{"formula": "Mn2CrSe4", "sg": "P-1", "xc": "r²SCAN", "rigidity modulus [GPa]": 32.7, "tensile modulus [GPa]": 82.5, "transverse contraction ratio": 0.26, "mass density [g/cc]": 5.61, "bulk modulus (K) [GPa]": 54.3, "universal anisotropy index (5G_V/G_R + K_V/K_R − 6)": 0.63}
{"formula": "Fe3IrP2", "sg": "Pmc2_1", "xc": "r²SCAN", "rigidity modulus [GPa]": 95.7, "tensile modulus [GPa]": 251, "transverse contraction ratio": 0.31, "mass density [g/cc]": 10.1, "bulk modulus (K) [GPa]": 221, "universal anisotropy index (5G_V/G_R + K_V/K_R − 6)": 0.23}
{"formula": "Ca3Mg11", "sg": "Immm", "xc": "r²SCAN", "rigidity modulus [GPa]": 12.3, "tensile modulus [GPa]": 32.6, "transverse contraction ratio": 0.32, "mass density [g/cc]": 1.68, "bulk modulus (K) [GPa]": 30.5, "universal anisotropy index (5G_V/G_R + K_V/K_R − 6)": 1.8}
{"formula": "KNaLaTaO5", "sg": "P4/nmm", "xc": "r²SCAN", "rigidity modulus [GPa]": 38.6, "tensile modulus [GPa]": 99.7, "transverse contraction ratio": 0.29, "mass density [g/cc]": 5.51, "bulk modulus (K) [GPa]": 78.2, "universal anisotropy index (5G_V/G_R + K_V/K_R − 6)": 0.62}
{"formula": "strontium selenate", "sg": "I4_1/amd", "xc": "r²SCAN", "rigidity modulus [GPa]": 20.9, "tensile modulus [GPa]": 56.6, "transverse contraction ratio": 0.36, "mass density [g/cc]": 4.12, "bulk modulus (K) [GPa]": 63.9, "universal anisotropy index (5G_V/G_R + K_V/K_R − 6)": 13, "experimental value": "SrSeO4 (monoclinic, P21/c): density = 4.23 g/cm³"}
{"formula": "Y4SbTe2Se", "sg": "P2/m", "xc": "r2SCAN+rVV10", "rigidity modulus [GPa]": 37.5, "tensile modulus [GPa]": 95.3, "transverse contraction ratio": 0.27, "mass density [g/cc]": 6.05, "bulk modulus (K) [GPa]": 69.9, "universal anisotropy index (5G_V/G_R + K_V/K_R − 6)": 2.0}
{"formula": "Fe2PtAu", "sg": "Pmmm", "xc": "r²SCAN", "rigidity modulus [GPa]": 76.8, "tensile modulus [GPa]": 202, "transverse contraction ratio": 0.31, "mass density [g/cc]": 14.5, "bulk modulus (K) [GPa]": 179, "universal anisotropy index (5G_V/G_R + K_V/K_R − 6)": 0.96}
{"formula": "Sr4CaFe2O6S2", "sg": "P-4m2", "xc": "r²SCAN", "rigidity modulus [GPa]": 38.2, "tensile modulus [GPa]": 99.8, "transverse contraction ratio": 0.31, "mass density [g/cc]": 4.33, "bulk modulus (K) [GPa]": 85.3, "universal anisotropy index (5G_V/G_R + K_V/K_R − 6)": 0.71}
{"formula": "TiTaFe2", "sg": "Fm-3m", "xc": "r²SCAN", "rigidity modulus [GPa]": 91.4, "tensile modulus [GPa]": 233, "transverse contraction ratio": 0.27, "mass density [g/cc]": 10.3, "bulk modulus (K) [GPa]": 170, "universal anisotropy index (5G_V/G_R + K_V/K_R − 6)": 0.06}
{"formula": "Er3Ni6Al2", "sg": "Im-3m", "xc": "r²SCAN", "rigidity modulus [GPa]": 60.7, "tensile modulus [GPa]": 155, "transverse contraction ratio": 0.27, "mass density [g/cc]": 8.85, "bulk modulus (K) [GPa]": 115, "universal anisotropy index (5G_V/G_R + K_V/K_R − 6)": 0.39}
{"formula": "zirconium diphosphide", "sg": "Pnma", "xc": "r²SCAN", "rigidity modulus [GPa]": 84.8, "tensile modulus [GPa]": 209, "transverse contraction ratio": 0.23, "mass density [g/cc]": 5.03, "bulk modulus (K) [GPa]": 131, "universal anisotropy index (5G_V/G_R + K_V/K_R − 6)": 0.31, "experimental value": "density = 5.098 g/cm³ (X-ray)"}
{"formula": "Mn2RuSn", "sg": "I-4m2", "xc": "r²SCAN", "rigidity modulus [GPa]": 71.4, "tensile modulus [GPa]": 182, "transverse contraction ratio": 0.28, "mass density [g/cc]": 8.87, "bulk modulus (K) [GPa]": 135, "universal anisotropy index (5G_V/G_R + K_V/K_R − 6)": 0.71}